Computed values

Task: estimate the r²SCAN result for an O atom (bonded to 1 In and 2 Ga; 3.05 Å from the defect) at interstitial H (charge -1; as a hydroxyl; nearest metals In at 2.5 Å, In at 2.7 Å, In at 2.7 Å, In at 2.7 Å and In at 2.8 Å) in amorphous ternary oxide containing indium and gallium in a mole ratio of 2 to 1 (remark: such values missed their lab check; a learned potential made the glass; metals trap two of the electrons, and in HSE06 such forms are almost never as stable as charge +1; includes a lasting rearrangement of the glass).
Answer: ¹⁷O quadrupole coupling C_Q (eQV_zz/h) 4.95 MHz and asymmetry η_Q of the quadrupole coupling tensor 0.20

Q: What does r²SCAN+rVV10 give for MoSSe bilayer (SeMoS/SMoSe from the bottom) at the half-way registry between AbA BcB and AbA CaC (at +4% biaxial strain, sites lettered from the bottom, anions in capitals) (remark: not checked against measurements)?
A: The relative energy with respect to AbA BcB stacking is 18.15 meV per unit cell and the interlayer spacing d (between the facing atomic planes) is 3.121 Å.

Q: What does binary-encounter-Bethe (BEB) theory on G0W0 levels//ωB97X-D3(BJ) give for gaseous C2F3 (name: trifluorovinyl radical) (remark: not checked against measurements)?
A: The total electron-impact ionization cross section at 100 eV is 6.76 Å², the total electron-impact ionization cross section at 200 eV is 6.13 Å², the total electron-impact ionization cross section at 500 eV is 4.01 Å² and the total electron-impact ionization cross section at 1000 eV is 2.55 Å².

Task: estimate the ωB97X-D3(BJ) result for the product-side complex on the gas-phase ligand-exchange pathway from WH(O)2Cl + AlH3 to WH2(O)2 + AlH2Cl (singlet).
Answer: relative entropy at 298 K and 1 bar (vs. separated reactants) -152.2 J/(mol K), internuclear distance R(O–Al) of the additional bond between the two reactant fragments 1.81 Å, MBO of the extra O–Al bond between the two reactants 0.79 and net Hirshfeld charge on the first reactant moiety -0.04 e

Q: What does G0W0@ωB97X-D3(BJ)//ωB97X-D3(BJ) give for gaseous Mo(CO)5(NMe3) (name: pentacarbonyl(trimethylamine)molybdenum) (remark: not checked against measurements)?
A: The electron binding energy of occupied level 1, numbered downward from the highest with degenerate levels taken together is 7.4 eV, the electron binding energy of occupied level 2, numbered downward from the highest with degenerate levels taken together is 7.8 eV, the electron binding energy of occupied level 3, numbered downward from the highest with degenerate levels taken together is 10.8 eV, the electron binding energy of occupied level 4, numbered downward from the highest with degenerate levels taken together is 13.4 eV, the electron binding energy of occupied level 5, numbered downward from the highest with degenerate levels taken together is 13.7 eV and the electron binding energy of occupied level 6, numbered downward from the highest with degenerate levels taken together is 13.8 eV.

Task: estimate the HSE06 result for the Y-Ti pair (Y(Al)–Ti(Al)) in 2H-aluminium nitride (charge 0, spin 1/2, about Cs symmetry, nucleus: Ti with 4 N at 1.96 to 2.05 Å, part of the defect and with the most spin) (remark: transition-metal guests' couplings missed their lab check; much of the isotropic part may be the PAW potential's error; the orbital term is left out, and may be large).
Answer: principal value of A(⁴⁷Ti) with the smallest magnitude 9.56 MHz, intermediate-magnitude principal value of the ⁴⁷Ti hyperfine tensor 34.5 MHz, ⁴⁷Ti hyperfine matrix eigenvalue with the largest absolute value 61.2 MHz and core spin-polarisation contribution to the ⁴⁷Ti Fermi contact term 52.2 MHz

Task: estimate the LAK on r²SCAN geometries result for an In atom (neighbours O at 2.07, 2.08, 2.12, 2.24 and 2.34 Å; nearest metal Zn at 3.00 Å; 2.47 Å from the defect) at an O vacancy with one H 3.5 Å away (charge 0; as H on metal; the missing O was bonded to 2 In, 1 Ga and 1 Zn; the metals nearest to the vacant site are Zn at 1.9 Å, In at 1.9 Å, Zn at 2.7 Å, In at 2.7 Å and In at 3.5 Å) in a-InGaZnO (In:Ga:Zn = 4:1:1) (remark: not checked against measurements; a learned potential made the glass; it may ionize in a larger cell; the isotropic part lacks core polarization; this form is never the stable one in HSE06).
Answer: A_iso(¹¹⁵In) 49.2 MHz, principal ¹¹⁵In hyperfine coupling constant of least magnitude 45.4 MHz, principal value of A(¹¹⁵In) with the second-largest magnitude 46.1 MHz and largest-magnitude principal value of the ¹¹⁵In hyperfine tensor 56.2 MHz

Q: What does HSE06 give for the Y-B pair (Y(Hf)–B(Si)) in hafnon (hafnium(IV) silicate) (charge -1, spin 1/2, about Cs symmetry, nucleus: Si with 4 O at 1.62 to 1.63 Å, 4.84 Å from the atom with the most spin) (remark: the isotropic part lacks core polarization)?
A: The eigenvalue of A(²⁹Si) closest to zero is 0.39 MHz, the ²⁹Si A-tensor principal component of second-largest magnitude is 1.33 MHz and the ²⁹Si HF tensor principal value A_ii (largest in magnitude) is 1.39 MHz.

Task: estimate the LAK on r²SCAN geometries result for an In atom (bonded to 6 O; to 5 O without the defect; 3.64 Å from the defect) at an O vacancy with one H 2.7 Å away (charge -1; as H on metal; the missing O was bonded to 3 In; the metals nearest to the vacant site are Ga at 1.6 Å, In at 2.1 Å, In at 2.1 Å, In at 2.2 Å and In at 3.9 Å) in amorphous In-Ga-Zn oxide (In:Ga:Zn = 10:1:1) (remark: such values missed their lab check, which had only other elements; a learned potential made the glass; it may ionize in a larger cell; metals trap two of the electrons, and in HSE06 such forms are almost never as stable as charge +1).
Answer: ¹¹⁵In quadrupolar coupling constant C_Q -152 MHz

Task: estimate the r²SCAN+rVV10 result for wurtzite GaN co-doped with Mg (4.17% of cation sites) and Ge (4.17% of cation sites) (stress-free, one quasi-random Ga44Mg2Ge2N48 cell).
Answer: mean N charge state from Bader partitioning, positive for electron loss -1.69 e

Task: estimate the HSE06 ΔSCF on r²SCAN geometries result for a metal with a share of the trapped electrons at interstitial H (charge -1; with two electrons trapped on metals) in amorphous InGaZnO4 (cooled at 3 K/ps) (remark: not checked against measurements; a learned potential made the glass; without the cell's charged background, about 0.2 eV higher per unit of positive charge; some sites may ionize in a larger cell; most sites include a lasting rearrangement of the glass; most sites are probably less stable than at charge +1).
Answer: average Ga 2p chemical shift at 11 gallium sites from the mean gallium binding energy in the defect-free film -0.49 eV, lowest Ga 2p chemical shift from the mean gallium binding energy in the defect-free film (11 sites where the atom is gallium) -1.18 eV, Ga 2p core-level shift (CLS) from the mean Ga 2p BE of the defect-free film, maximum across the 11 sites that are Ga -0.10 eV, average Zn 2p chemical shift at 6 zinc sites from the mean zinc binding energy in the defect-free film -0.10 eV, lowest Zn 2p chemical shift from the mean zinc binding energy in the defect-free film (6 sites where the atom is zinc) -0.28 eV and Zn 2p core-level shift (CLS) from the mean Zn 2p BE of the defect-free film, maximum across the 6 sites that are Zn 0.07 eV

Q: What does rev-vdW-DF2 on r²SCAN+rVV10 geometries give for the reaction Si-H + HCl → Si-Cl + H2 of one molecule with one Si-H bond in amorphous silicon nitride with excess silicon and 13 at.% incorporated H (SiN:H, simulated as Si52N56H16) (at one 1.48 Å bond picked for a low transition state, with the attacked Si bonded to 1 H and 3 N, and the leaving H to 1 Si) (remark: barely checked against measurements; the glass is a bond-switching model; probably about 0.2 eV too low, to judge by coupled cluster on molecules)?
A: The energy of the transition state with respect to the separated reactants (free molecule and glass) is 0.72 eV and the E_a (from the molecule's lowest state next to the bond) is 1.06 eV.

Q: What does PBE0-D4//rev-vdW-DF2 give for solid In(C13H25N2)(Me)2 (C13H25N2 has SMILES CC(=CC(C)=NC(C)(C)C)[N-]C(C)(C)C) (molecular crystal, space group Fdd2, 2 formula units per primitive cell, hypothetical packing copied from the Al analogue) (remark: the same calculation in rev-vdW-DF2 missed its lab check on differences between like compounds; the real compound may be bridged, and far less volatile)?
A: The magnitude of the static lattice energy (vibrations neglected) is 98.3 kJ/mol, the latent heat of sublimation at 298 K, estimated by subtracting 2RT from the static energy is 93.4 kJ/mol and the D4 dispersion contribution to the static sublimation energy is 106.8 kJ/mol.

Task: estimate the LAK on r²SCAN geometries result for an O atom (bonded to 2 In and 2 Zn at 2.00 to 2.27 Å) in a-InGaZnO (In:Ga:Zn = 3:1:1) (defect-free, quenched sample 5) (remark: such values missed their lab check; a learned potential made the glass).
Answer: ¹⁷O quadrupole coupling C_Q (eQV_zz/h) 2.77 MHz

Q: What does r²SCAN give for fluorine diffusion along the CSL heterointerface of Cu(111) and β-phase Si3N4(0001) (matched at 9:1 surface cells, rotated by 0°, Si3N4 strained by -0.3% and -0.3%) (remark: this method missed its lab check; an idealized interface)?
A: The relative stability of substitutional F (energy above the lowest-energy F state there) is 0.00 eV, the relative stability of the F_Cu–V_Cu pair (energy above the most stable F state there) is 0.03 eV and the energy of F in the interstitial position above its ground-state configuration there is 0.14 eV.

Task: estimate the r²SCAN ΔSCF on r²SCAN+rVV10 geometries result for an O atom (in C2H7InNO; bonded to H and In) of the adsorbed product of the step O-In(NMe2)2* + H2O → O-In(NMe2)(OH)* + HNMe2 (earlier: In(NMe2)3 monomer binds at O-H and loses NMe2 as HNMe2) on hydroxylated wurtzite ZnO(0001) surface with 5.6 OH per nm² in bridge sites (coverage 0.92 per nm²) (remark: not checked against measurements; the slab has an unscreened polarization field; the product may have lower forms).
Answer: O 1s XPS peak shift in binding energy, referenced to O with 2 bonded H neighbours in H2O vapour -5.80 eV, O 1s binding-energy shift excluding final-state relaxation, relative to O coordinated to 2 H in gaseous H2O -2.66 eV and electronic relaxation part of the oxygen 1s XPS shift, referenced to O attached to 2 H in H2O vapour -3.14 eV

Q: What does GGA-PBEsol give for a single Ni adatom on Ti(0001) under 3% of biaxial compression (remark: probably depends on the cell's size; the program warned about an electronic state; the clean slab's structure differs between functionals)?
A: The shortest distance to an Ti atom at the most stable adsorption site is 2.35 Å, the vertical distance above the outermost atom of the clean surface, at the minimum-energy site is 1.24 Å and the absolute Hirshfeld spin moment of the adatom at its most stable site is 0.01 Bohr magnetons.

Q: What does HSE06 give for interstitial O near the orthorhombic Hf0.5Zr0.5O2(100)/amorphous Al2O3 interface (0.6 Å into the orthorhombic Hf0.5Zr0.5O2 from interface 1, bonded to 1 Hf + 1 O + 1 Zr at charge 0, bonded to 2 Al + 1 Hf + 1 Zr at charge -2) (remark: one site in one model; the defect moves or rebonds away from this site; this method missed its lab check)?
A: The isotropic O-17 hyperfine coupling constant of the atom with the largest spin density, charge state -1 is -49.7 MHz.

Q: What does r²SCAN+rVV10 give for a lone Ti ad-atom directly on MgO(100), with no layer in between?
A: The shortest distance to an O atom at the most stable adsorption site is 1.94 Å, the vertical distance above the outermost atom of the clean surface, at the minimum-energy site is 2.18 Å, the Bader charge at the preferred adsorption site is 0.05 e and the absolute Hirshfeld spin moment of the adatom at its most stable site is 1.88 Bohr magnetons.

Q: What does ωB97X-D3(BJ) give for the gas-phase reaction MoH2Cp2 + Si(OSiH3)3 → MoHCp2 + SiH(OSiH3)3 (second reactant: a molecular model of an E′ centre, which is a threefold Si with an unpaired electron; surface modeled: silica)?
A: The ΔS of reaction at 1 bar and 298 K is -13.5 J/(mol K).

Q: What does HSE06 give for the Si-C pair (Si(Al)–C(O)) in alpha-aluminum(III) oxide in R-3c (charge +2, spin 1/2, about C1 symmetry, nucleus: C with 1 O at 1.53 Å, 1 Si at 1.87 Å and 2 Al at 2.07 to 2.09 Å, part of the defect and with the most spin)?
A: The ¹³C isotropic hyperfine parameter a_iso is 72.3 MHz, the ¹³C anisotropic hyperfine parameter b (A∥ = a + 2b) is 71.3 MHz, the N↑ − N↓ in the atom's Voronoi cell is 0.690 electrons, the PAW-sphere s spin population of the atom is 0.023 electrons and the site-projected net spin of p character (PAW sphere) is 0.382 electrons.

Q: What does HSE06 give for a K-for-Ga substitution (K(Ga)) in monoclinic gallium sesquioxide (on the Ga site with 6 O neighbours at a mean 2.00 Å, net spin 1 μB at charge -1 and 0 μB at charge -2) (remark: one charge is never the lowest (negative U); such values missed their lab check)?
A: The emission bandwidth at 0 K for electron capture by a center of charge -1 is 0.58 eV.

Q: What does RPBE//rev-vdW-DF2 give for the elementary step *SiHCl → *SiH + *Cl on the Si/Ti-terminated (131) facet of TiSi2 (C54 structure, a < b < c) (remark: the saddle has no imaginary mode on a rigid slab)?
A: The energy barrier for the surface reaction from the adsorbed initial state is 0.00 eV.

Task: estimate the r²SCAN molecular dynamics result for one impact of a neutral 25 eV Ar atom on initially bare Ru(0001), after adding 15.9 O per nm² (incident along the normal, on a line that passes 0.79 Å from O 1.2 Å above the top and 0.77 Å from Ru at the top, slab at 0 K, depths below the host's highest atom, negative above it) (remark: one trajectory, not a mean).
Answer: projectile depth at 1.2 fs -4.42 Å, projectile depth at 7.1 fs -3.77 Å, projectile depth at 13 fs -3.13 Å, projectile depth at 20.3 fs -2.41 Å, projectile depth at 31.1 fs -1.76 Å and projectile depth at 34.9 fs -1.68 Å

Task: estimate the ωB97X-D3(BJ) result for the transition state of the gas-phase reaction Ru(C2H5)Cp(CO)2 + Si(OH)3(Si(OH)3) → Ru(Si(OH)3)(C2H5)(CO)2 + Si(OH)3(cyclo[CHCHCHCHCH]) (singlet path, step 1 of 2; second reactant: a molecular model of an oxygen vacancy, which is an Si-Si bond; surface modeled: silica).
Answer: interatomic distance R(Ru-C) for the bond cleaved during the reaction 2.27 Å, Mayer bond order of the reaction's scissile Ru–C bond 1.28, length of the Si-Si bond cleaved in the reaction 2.50 Å, Mayer bond order of the silicon–silicon bond that breaks during the reaction 0.64, distance between the Ru and Si atoms that become bonded in the reaction 2.81 Å and MBO(Ru–Si) for the bond formed during the reaction 0.29

Task: estimate the DD-PBE0 on r²SCAN geometries result for an interstitial Ir atom in hydrogenated amorphous carbon (a-C:H) containing 36 at.% H (charge 0, mean over cells' lowest sites) (remark: not checked against measurements; the glass is a bond-switching model; charge or spin leaves the guest in some cells).
Answer: solution energy with a gas-phase Ir atom as reference -4.46 eV

Task: estimate the RPBE//r²SCAN+rVV10 result for the reaction O-Ga(NMe2)2* + H2O → O-Ga(NMe2)(OH)* + HNMe2 (co-reactant's ligand exchange; following O-H* + Ga(NMe2)3 → O-Ga(NMe2)2* + HNMe2; the grafted Ga is bonded to two O of the surface) on hydroxylated bixbyite In2O3(111), OH_br density = 3.4 nm⁻² (br = bridging) (1.78 nm² cell) (remark: not checked against measurements).
Answer: ΔE_ads before reaction (negative if bound) -0.59 eV, reaction energy ΔE, separated reactants → separated products -0.46 eV, overall reaction energy at the best site found, separated reactants to separated products -0.46 eV, reaction energy to the adsorbed product state, referenced to the separated reactants, before desorption -0.19 eV and ΔE_des of the gaseous product -0.28 eV

Task: estimate the HISS result for a Mo-for-Sn substitution (Mo(Sn)) in rutile tin(IV) oxide (net spin 0 μB at charge +2 and 1 μB at charge +1) (remark: such values missed their lab check).
Answer: vertical emission energy for radiative capture of an electron by the defect in charge state +2 1.54 eV, vertical photoionisation energy for electron release from charge state +1 3.54 eV, classical (Franck-Condon) emission energy for radiative hole capture at charge +1 0.51 eV and E_opt (vertical), hole photoionization to the valence band from charge +2 2.51 eV

Task: estimate the r²SCAN+rVV10 result for the etch step (*N)2(*NH)SiCl + HCl(g) → (*N)(*NH)SiCl2 + *NH (HCl breaking the Si-N back bond (to *N)) on β-Si3N4(0001) with NH2 and NH coverages of 6.0 and 6.0 nm⁻² (1.50 nm² cell) (remark: a proton is already shared or passed in the adsorbed state; the saddle covers only part of the step).
Answer: vibrational zero-point correction to ΔE‡ with respect to the pre-reaction adsorption complex -0.02 eV

Task: estimate the RPBE on r²SCAN geometries result for vacancy-mediated Y diffusion in Ta2AlC in P63/mmc (starting from Y on Al's site and a vacancy of Al, whose lowest pair has Y moved to Ta's site) (remark: the same calculation in r2SCAN missed its lab check; an upper bound; diffusion in real samples may be far faster).
Answer: diffusion activation energy at the equilibrium vacancy concentration, bulk Al reference 3.46 eV

Q: What does LC-ωPBE-D3(BJ)/SMD//B3LYP-D4 with no outer waters give for the conversion of [ReO3(OH)(H2O)] to [ReO3(H2PO4)(H2O)2] by uptake of one H3PO4 molecule in water (ligand, in any protonation state: phosphate) (remark: not checked against measurements, and ωB97M-V/SMD's mean absolute error on binding constants is 9.3 log units)?
A: The log K at 25 °C is -0.7.

Task: estimate the r²SCAN+rVV10 result for a substrate-free ZrO2 film with a thickness of 6 cation layers, cut parallel to the (010) plane of the polar Pca21 crystal (polar axis c, with 2 HF taken up on each face per 27 Å² cell) (remark: the same calculation in HSE06 missed its lab check; sensitive to the arrangement of H; the k-mesh can miss a band edge).
Answer: ionisation energy from the bulk band edge (mean of both faces) 7.91 eV